DFT results

DFT (PBE) run on NbGeSb (space group #129), substitutional bismuth on the antimony site, 1/8 substitution finished: density of states within about 0.4 eV of the Fermi level = 0.272 states/eV per atom
DFT (PBEsol) run on ordered Ga0.5Al0.5(100) surface (space group #12), 9.5 Å slab finished: mean distance to the nearest neighbour = 2.833 Å, distance between the film's outermost nuclei = 7.155 Å, shortest distance between two atoms = 2.832 Å
DFT (r2SCAN) run on Hg2Zn7S3Te6 (space group #8) finished: formation energy = -0.52 eV per atom
HSEsol run on Cd2SrAs2(0001) surface (space group #164), 14.7 Å slab finished: electron affinity = 3.60 eV